| crystal | space group | functional | remark | ω_max(Γ) [cm^-1] |
|---|---|---|---|---|
| MgPb6S7 | #12 | MACE-MPA-0 (machine-learned potential) | without LO-TO splitting | 244 |
| Pd5BiSe2 | #139 | rVV10 | without LO-TO splitting | 195 |
| Nb6Mo5Rh | #71 | PBEsol | without LO-TO splitting | 255 |
| La2RuCo3 | #194 | PET-OMat-S (machine-learned potential) | without LO-TO splitting | 179 |
| NiCu2Al | R3m | PET-OMat-S (machine-learned potential) | without LO-TO splitting | 343 |
| YZr2Zn9 | #166 | MACE-MPA-0 (machine-learned potential) | without LO-TO splitting | 214 |
| AgCd2AlS4 | I-42m | PET-MAD-S 1.6 (machine-learned potential) | without LO-TO splitting | 427 |
| CaRh2Al2 | #127 | PET-MAD-S 1.6 (machine-learned potential) | without LO-TO splitting | 359 |
| Cs4RbCuSb2 | R-3m | PBEsol | without LO-TO splitting | 238 |
| Ti3CrN4 | #166 | PET-OMat-S (machine-learned potential) | without LO-TO splitting | 570 |
| SrPdNiGa5 | #44 | PBEsol | without LO-TO splitting | 309 |
| MgNi5 | #65 | EAM (force field) | without LO-TO splitting | 393 |
| Ag2Cu7 | #162 | PBEsol | without LO-TO splitting | 235 |
| Ca4PdAu2Ag | #166 | PET-OMat-S (machine-learned potential) | without LO-TO splitting | 199 |
| Fe2Co2Ni | #160 | PBEsol | without LO-TO splitting | 310 |
| BaFeRhAs2 | #119 | SevenNet-0 (machine-learned potential) | without LO-TO splitting | 212 |
| TiCrMnAl | #216 | PBEsol | without LO-TO splitting | 345 |
| MoCo2Ni | #119 | EAM (force field) | without LO-TO splitting | 284 |
| NbW2Ge2Si4 | #107 | MACE-MPA-0 (machine-learned potential) | without LO-TO splitting | 403 |
| MnFeB3 | Cmcm | PBEsol | without LO-TO splitting | 948 |
| La3RhNi2Sn3 | #189 | SevenNet-0 (machine-learned potential) | without LO-TO splitting | 206 |
| Bi2S2Te | R-3m | MACE-MPA-0+D3(BJ) (machine-learned potential) | without LO-TO splitting | 235 |
| TiMo2 | #164 | PET-MAD-S 1.6 (machine-learned potential) | without LO-TO splitting | 242 |
| CaScHf2N4 | #74 | PBEsol | without LO-TO splitting | 649 |
| Ba2NbO4 | I4/mmm | MACE-MPA-0 (machine-learned potential) | without LO-TO splitting | 472 |
| MnIr2Al4 | #166 | PBEsol | without LO-TO splitting | 378 |
| In2Po5 | #12 | rVV10 | without LO-TO splitting | 156 |
| ScAl2Si | I-4m2 | PBEsol | without LO-TO splitting | 362 |
| RuPt5Pd4 | #123 | PET-OMAD-S (machine-learned potential) | without LO-TO splitting | 225 |
| ScCoNiGe2 | I-4m2 | PBEsol | without LO-TO splitting | 304 |
| CsK2OsO4 | #119 | PBEsol | without LO-TO splitting | 822 |
| Rh5CoAl4 | P4/mmm | PBEsol | without LO-TO splitting | 407 |